Simulation summary

Formula  Symmetry  Case  Method  Remark  p-projected spin magnetization within the atom's PAW sphere [electrons]
monoclinic HfO2  P21/c  S on O's site next to Sn on Hf's site, charge +1, spin 1/2, on the O site with 3 Hf at a mean 2.08 Å, about C1 symmetry, nucleus: O with 2 Hf at 2.08 to 2.09 Å, 1 Sn at 2.22 Å and 1 S at 2.37 Å, 2.37 Å from the atom with the most spin  HSE06  this charge is never the stable one  0.306
θ-alumina  -  vacancy–hydrogen defect pair (V_Al–H_i), charge 0, spin 1, on the Al site with 4 O at a mean 1.77 Å, about C1 symmetry, nucleus: O with 2 Al at 1.90 Å, with the most spin  HSE06  -  0.714